C$_{10}$H$_{10}$Cl$_{2}$N$_{2}$Pd in #15 | r2SCAN+rVV10 | mean Bader basin volume (N) 12.0 Å³ | mean Bader basin volume (H) 6.2 Å³ | mean Bader basin volume (Pd) 18.3 Å³ | mean Bader basin volume (C) 10.7 Å³ | mean Bader basin volume (Cl) 31.6 Å³
SrZn$_{7}$Al$_{5}$ in #44 | r2SCAN meta-GGA | mean Bader basin volume (Sr) 18.0 Å³ | mean Bader basin volume (Zn) 18.4 Å³ | mean Bader basin volume (Al) 14.8 Å³
LaHfPd$_{4}$Al$_{2}$ in #187 | r2SCAN meta-GGA | mean Bader basin volume (La) 22.1 Å³ | mean Bader basin volume (Hf) 14.2 Å³ | mean Bader basin volume (Pd) 23.5 Å³ | mean Bader basin volume (Al) 9.7 Å³
CuAl$_{5}$Te$_{8}$ in #216 | r2SCAN+rVV10 | mean Bader basin volume (Cu) 17.3 Å³ | mean Bader basin volume (Al) 7.8 Å³ | mean Bader basin volume (Te) 40.0 Å³
CaLa$_{2}$Pt$_{4}$Ge$_{3}$ in #115 | r2SCAN meta-GGA | mean Bader basin volume (Ca) 12.4 Å³ | mean Bader basin volume (La) 21.9 Å³ | mean Bader basin volume (Pt) 24.7 Å³ | mean Bader basin volume (Ge) 17.6 Å³
Hf$_{4}$AlGeC$_{2}$ in #187 | r2SCAN meta-GGA | mean Bader basin volume (Hf) 13.6 Å³ | mean Bader basin volume (Al) 24.1 Å³ | mean Bader basin volume (Ge) 23.2 Å³ | mean Bader basin volume (C) 13.8 Å³
La$_{9}$In$_{5}$S$_{21}$ in #146 | r2SCAN meta-GGA | mean Bader basin volume (La) 21.1 Å³ | mean Bader basin volume (In) 16.3 Å³ | mean Bader basin volume (S) 28.4 Å³
Y$_{5}$Ir$_{2}$Pd in #140 | r2SCAN meta-GGA | mean Bader basin volume (Y) 18.1 Å³ | mean Bader basin volume (Ir) 32.2 Å³ | mean Bader basin volume (Pd) 38.7 Å³
YbCuSi in #194 | r2SCAN meta-GGA | mean Bader basin volume (Yb) 15.7 Å³ | mean Bader basin volume (Cu) 17.4 Å³ | mean Bader basin volume (Si) 22.7 Å³
Y$_{2}$AuIn in #225 | r2SCAN meta-GGA | mean Bader basin volume (Y) 16.9 Å³ | mean Bader basin volume (Au) 33.0 Å³ | mean Bader basin volume (In) 33.2 Å³
MgRuGa in I4mm | r2SCAN meta-GGA | mean Bader basin volume (Mg) 5.6 Å³ | mean Bader basin volume (Ru) 23.7 Å³ | mean Bader basin volume (Ga) 16.7 Å³
ScTa$_{2}$Ir$_{9}$ in #123 | r2SCAN meta-GGA | mean Bader basin volume (Sc) 8.7 Å³ | mean Bader basin volume (Ta) 11.0 Å³ | mean Bader basin volume (Ir) 16.4 Å³
K2UZrO6 in Fm-3m | r2SCAN meta-GGA | mean Bader basin volume (K) 17.4 Å³ | mean Bader basin volume (U) 14.0 Å³ | mean Bader basin volume (Zr) 10.2 Å³ | mean Bader basin volume (O) 14.7 Å³
beta-glycine (aminoacetic acid) | r2SCAN+rVV10 | mean Bader basin volume (C) 6.1 Å³ | mean Bader basin volume (H) 3.6 Å³ | mean Bader basin volume (O) 15.8 Å³ | mean Bader basin volume (N) 12.6 Å³
ScZr2Rh in I4/mmm | r2SCAN meta-GGA | mean Bader basin volume (Sc) 11.8 Å³ | mean Bader basin volume (Zr) 22.0 Å³ | mean Bader basin volume (Rh) 24.9 Å³
calcium selenate in #64 | r2SCAN meta-GGA | mean Bader basin volume (Ca) 11.7 Å³ | mean Bader basin volume (Se) 7.9 Å³ | mean Bader basin volume (O) 15.8 Å³